Simulation summary

DFT (r2SCAN) predicts that Co3Ni3Sn4S4 [#8] has a calculated band gap of 0.00 eV.